compound  space group  case  theory  remark  result
tantalum disilicide  #180  randomly placed Ta vacancies, 10% of Ta sites, equivalent to 3.2 per 100 total lattice sites  PBEsol  -  minimum Ta–Ta nearest-neighbor distance 3.15 Å; minimum interatomic distance r_min for Ta-Si pairs 2.56 Å; minimum Si–Si nearest-neighbor distance 2.44 Å
tantalum mononitride  #225  randomly placed Ta vacancies, 6% of Ta sites, equivalent to 2.9 per 100 total lattice sites  PBEsol  the perfect host distorts too  minimum Ta–Ta nearest-neighbor distance 2.76 Å; minimum interatomic distance r_min for Ta-N pairs 1.97 Å; minimum N–N nearest-neighbor distance 2.76 Å
tantalum monocarbide  #225  randomly placed Ta vacancies, 12% of Ta sites, equivalent to 5.8 per 100 total lattice sites  PBEsol  some light atoms bonded to each other  minimum Ta–Ta nearest-neighbor distance 2.98 Å; minimum interatomic distance r_min for Ta-C pairs 2.03 Å; minimum C–C nearest-neighbor distance 1.31 Å
Al3Ta  I4/mmm  antisite disorder, D022 structure, long-range order parameter 0.75, where 1 is ordered and 0 random  PBEsol  -  minimum Ta–Ta nearest-neighbor distance 2.69 Å; minimum interatomic distance r_min for Ta-Al pairs 2.68 Å; minimum Al–Al nearest-neighbor distance 2.64 Å